Ti2Si (I4/mcm) was studied in PET-MAD-S 1.6 (machine-learned potential), where its cell volume per atom equals 15.6 Å³/atom. Within PBEsol+D3(BJ), B1 Cu1 Hg2 S4 (I-4) is found to have a cell volume per atom of 18.4 Å³/atom. HgCdSe2 (mercury cadmium selenide) (I-42d) was studied in HSE06 hybrid DFT, where its cell volume per atom equals 29.3 Å³/atom. Within r2SCAN meta-GGA, intermetallic Pd3Cd (P63/mmc) is found to have a cell volume per atom of 15.9 Å³/atom.